Computed values

At the HISS level, interstitial oxygen in low-density amorphous InGaZnO4 (5.53 g/cm³) (at a site where it rests at charge 0 as a peroxide ion, with O bonded to Zn at 2.05 Å, Zn at 2.05 Å, Zn at 2.35 Å, and O bonded to Zn at 2.14 Å, In at 2.20 Å, In at 2.26 Å, Fermi level at the conduction band minimum, against ½O2) (remark: a learned potential made the glass; not checked against measurements, and a related check on crystals missed; one site in one model) shows an E_f (q = 0) of 1.01 eV and an E_f (q = -2) of -1.71 eV.
According to r2SCAN+rVV10//rev-vdW-DF2, the elementary step CHCHCHCC* → CHCHCH* + C2* on Si-terminated PtSi(011) (b < a < c setting) (remark: the same calculation in rev-vdW-DF2 missed its lab check; the surface itself rearranges) has a barrier height from the adsorbed reactant to the transition state of 2.16 eV.
At the rev-vdW-DF2 level, NiAs-type VP shows a closest P–P separation of 3.133 Å, a d_min(P-V) of 2.389 Å and a closest V–V separation of 3.121 Å.
At the a collision-limit estimate on ωB97M(2)//PBE0-D3(BJ) level, the gas-phase reaction Si3H8 → SiH2(SiH3) + SiH3 (remark: not checked against measurements) shows an upper limit of log10 k∞ (k∞ in s⁻¹) at 200 °C of -16.1, an upper limit of log10 k∞ (k∞ in s⁻¹) at 300 °C of -10.0 and an upper limit of log10 k∞ (k∞ in s⁻¹) at 400 °C of -5.8.
At the PBEsol ΔSCF on r2SCAN+rVV10 geometries level, an N atom (in F5H5HfN3W; bonded to 3 H and Hf; donating an H bond to F, donating an H bond to N) of the adsorbed product of the step Hf-N-H* + WF6 → Hf-N-WF5* + HF (earlier: HfCl4 binds at N-H and loses Cl as HCl, then NH3 replaces the grafted group's Cl with NH2, releasing HCl (three times)) on β-Si3N4(0001) termination carrying 6.0 NH2 + 6.0 NH per nm² (coverage 0.67 per nm²) (remark: its lab check passed, but had no case like this; the product may have lower forms) shows a N 1s BE (vs. E_vac of the adsorbate-free surface, one-point calibration to experiment) of 403.83 eV and a N 1s core-level shift with respect to the substrate line of 3.28 eV.
According to harmonic transition-state theory on r2SCAN+rVV10//rev-vdW-DF2, the reaction Si(CH3)3(N(C(CH3)(NCH3))(CH3))* → Me-amd* + Si(CH3)3* on Ru(0001) (Me-amd: N,N'-dimethylacetamidinate) (remark: the same calculation in rev-vdW-DF2 missed its lab check on barriers) has a base-10 logarithm of the forward reaction rate constant in s⁻¹ at 200 °C of 5.2, a base-10 logarithm of the forward reaction rate constant in s⁻¹ at 300 °C of 6.5, a base-10 logarithm of the forward reaction rate constant in s⁻¹ at 400 °C of 7.4, a log10 of the backward rate constant in site⁻¹ s⁻¹ at 300 °C and unit coverages of -4.5 and a log10 of the reaction probability per incident gas molecule at 300 °C of 0.0.
According to r2SCAN+rVV10, WCl5 at the OH-terminated 4H-SiC(0001) surface, one OH per topmost Si (coverage 1.02 per nm², intact) (remark: not checked against measurements; an idealized termination) has an adsorption energy E_ads (negative = exothermic) of -0.46 eV.
According to ωB97M-V//PBE0-D3(BJ), the gas-phase reaction V(NEtMe)4 → VH(NEtMe)3 + MeN=CHMe (remark: not checked against measurements) has a 298 K reaction enthalpy of 168.5 kJ mol⁻¹, a ΔG (298 K, 1 bar) of 114 kJ mol⁻¹, a ΔG (500 K, 1 bar) of 74 kJ mol⁻¹ and a ΔG (700 K, 1 bar) of 34 kJ mol⁻¹.
According to r2SCAN-D4//ωB97X-D3(BJ), the gas-phase dissociation NbMe4 → NbMe3 + CH3 (remark: not checked against measurements) has a BDE(0 K) of 2.73 eV.
According to r2SCAN ΔSCF on r2SCAN+rVV10 geometries, a C atom (in C2F3O2; bonded to 2 O and C) of the adsorbed product of the step OH* + CF3COOH → O2CCF3* + H2O on hydroxylated anatase TiO2(001), with 4.7 terminal OH per nm² (coverage 0.78 per nm²) (remark: not checked against measurements; the real surface's full reconstruction is left out; the product may have lower forms; less sure, as electrons probably drifted into a level that the hole pulls down) has a ΔBE(C 1s) vs. C bonded to 2 O and C in CF3COOH(g) of -1.85 eV and a C 1s BE shift due to final-state effects (ref. C bound to 2 O and C in CF3COOH vapour) of -1.88 eV.
At the scalar-relativistic r2SCAN level, the helium–lithium neutral-atom pair in isolation (lowest electronic state found) shows a highest occupied one-electron energy level at an internuclear separation of 0.05 Å of -4.90 eV, a highest occupied one-electron energy level at an internuclear separation of 0.07 Å of -5.15 eV, a highest occupied one-electron energy level at an internuclear separation of 0.1 Å of -5.66 eV, a highest occupied one-electron energy level at an internuclear separation of 0.125 Å of -6.20 eV, a highest occupied one-electron energy level at an internuclear separation of 0.15 Å of -6.84 eV and a highest occupied one-electron energy level at an internuclear separation of 0.2 Å of -6.34 eV.
According to HSE06 ΔSCF on r2SCAN+rVV10 geometries, an O atom (bonded to H and C, and to Hf of the surface; donating an H bond to O) of intact adsorbed CF3COOH on hydroxylated monoclinic HfO2(-111), with 2.3 terminal OH and 2.3 bridging OH per nm² (coverage 0.76 per nm²) (remark: not checked against measurements; at best metastable, as a reacted form is lower; a bond of the surface opens) has a change in oxygen 1s binding energy from that of oxygen bonded to hydrogen and carbon in CF3COOH vapor of -3.72 eV.
According to harmonic transition-state theory on r2SCAN+rVV10//rev-vdW-DF2, the reaction SiH3I* → SiH2I* + H* on Co/Si-terminated CoSi(100) (remark: the same calculation in rev-vdW-DF2 missed its lab check on barriers; it probably has a faster way to split; the slab's lower magnetic state isn't used) has a base-10 logarithm of the forward reaction rate constant in s⁻¹ at 200 °C of 10.4, a base-10 logarithm of the forward reaction rate constant in s⁻¹ at 300 °C of 10.9, a base-10 logarithm of the forward reaction rate constant in s⁻¹ at 400 °C of 11.3, a log10 of the backward rate constant in site⁻¹ s⁻¹ at 300 °C and unit coverages of 7.6 and a log10 of the reaction probability per incident gas molecule at 300 °C of 0.0.
According to PBEsol on r2SCAN+rVV10 geometries, Al-substituted rutile TiO2 (8-f.u. supercell, 2 Al_Ti, 1 oxygen vacancy) (lowest arrangement found, (101) film clamped to the lattice of MoO2, space group P1, the ideal rutile cell's axes) (remark: not checked against measurements) has an avg. Al Born effective charge (BEC, aa component) of 3.34 e, an average Born effective charge of Al along the b axis of 3.53 e, an average Born effective charge of Al along the c axis of 3.58 e, an avg. Ti Born effective charge (BEC, aa component) of 4.51 e, an average Born effective charge of Ti along the b axis of 4.77 e and an average Born effective charge of Ti along the c axis of 6.26 e.
At the PBE0-D3(BJ)//ωB97X-D3(BJ) level, the gas-phase ion-pair formation e⁻ + Te(iPr)F → TeF⁻ + iPr⁺ + e⁻ (remark: not checked against measurements) shows a thermodynamic energy threshold E_thr at 0 K of 7.39 eV.
At the r2SCAN+rVV10 level, an antiparallel bilayer of ZrS2 on GaSe with its upper layer shifted 7/12 of the cell's long diagonal from AbbA AcB stacking (sites lettered from the bottom, anions in capitals, strained to a common lattice, AbbA BaC is at 1/3) (remark: not checked against measurements) shows a ΔE_stack w.r.t. AbbA BaC of -1.54 meV per unit cell, a vertical separation between the closest atomic planes of neighboring layers of 3.197 Å and an electrostatic potential step Δφ across the slab (vacuum above minus below) of -68.1 mV.